Simulation summary

We ran hybrid DFT (HSE06) on paraelectric lithium tantalate (+2.25% shear strain between [0001] and [1-100]) and found that its mean nearest-neighbour distance is 1.967 Å, its shortest O nearest-neighbour distance is 1.964 Å and its largest O–ligand distance in the first coordination shell is 1.990 Å.
When orthorhombic Co₂OS in Pmmn (on the lattice of Mg2OS) is calculated with DFT (PBEsol), the mean nearest-neighbour distance is 1.986 Å and the average distance from the Co site to its first coordination shell is 2.111 Å.
When tetragonal Ta₃Ge in I4̄ (on the lattice of Ta3Si) is calculated with DFT (r2SCAN), the mean nearest-neighbour distance is 2.600 Å and the average Ge-site bond length (9 nearest neighbors) is 2.669 Å.
When rhombohedral Al₅NAs₂Bi₂ in R3m (on the lattice of Al5NAs2Sb2) is calculated with DFT (r2SCAN), the mean nearest-neighbour distance is 2.331 Å and the average Bi-site bond length (4 nearest neighbors) is 2.622 Å.
We ran DFT (PBEsol) on rhombohedral cobalt(III) sulfide (Co₂S₃) in R3̄c (on the lattice of Mn2S3) and found that its mean nearest-neighbour distance is 2.250 Å and its average Co-site bond length (6 nearest neighbors) is 2.278 Å.
We ran DFT (PBEsol) on monoclinic Nb₂Fe₇ in C2/m (on the lattice of Hf2Fe7) and found that its mean nearest-neighbour distance is 2.454 Å and its average Nb-site bond length (16 nearest neighbors) is 2.853 Å.
We ran DFT (r2SCAN) on Sr2AgAuBi2 in P-4m2 (+2% uniaxial strain along [100], other dimensions held) and found that its mean nearest-neighbour distance is 3.084 Å, its shortest Sr nearest-neighbour distance is 3.085 Å and its largest Sr–ligand distance in the first coordination shell is 3.144 Å.
When orthorhombic Ti₅In₃ in Cmmm (on the lattice of Ti5Mg3) is calculated with DFT (r2SCAN), the mean nearest-neighbour distance is 2.862 Å and the average In-site bond length (12 nearest neighbors) is 2.987 Å.